A surface Al atom (bonded to 2 F and 3 O, and to C of the adsorbate; 0.8 Å below the adsorbate-free surface's top heavy atom) beside reacted CH2 (turned into CH2F (with F from the slab, on Al)) on α-Al2O3(0001) after fluorination, with 15.3 F atoms/nm² in bridge sites (adsorbate coverage of 0.73 per nm²) was studied in PBEsol ΔSCF on r2SCAN+rVV10 geometries (remark: its lab check passed, but had no case like this; other products may be lower), where its Al 2p3/2 relative binding energy (substrate line set to zero) equals -0.12 eV.
Within HSE06 ΔSCF on r2SCAN+rVV10 geometries, a surface Al atom (bonded to 3 N, and to Cl of the adsorbate; 1.8 Å below the adsorbate-free surface's top heavy atom; one of 2 alike) beside intact adsorbed BCl3 on (0001) surface of AlN with three fluorine atoms for every four outermost aluminum atoms (adsorbate coverage of 1.00 per nm²) (remark: its lab check passed, but had no case like this; the slab has an unscreened polarization field; the slab's own field lowers the top's lines by roughly 0.55 eV against the substrate's; a bond of the surface opens) is found to have an Al 2p3/2 relative binding energy (substrate line set to zero) of 0.30 eV.